Simulation summary

At the r2SCAN level, Nb on La's site in hexagonal La2O3 in P-3m1 shows a Q_Bader(Nb), q = +2 of 2.77 e, a Q_Bader(Nb), q = +1 of 2.38 e, a Q_Bader(Nb), q = -1 of 1.51 e and a Q_Bader(Nb), q = -2 of 1.37 e. According to r2SCAN, Nb(Si) in 3C-SiC has a Q_Bader(Nb), q = +1 of 2.00 e.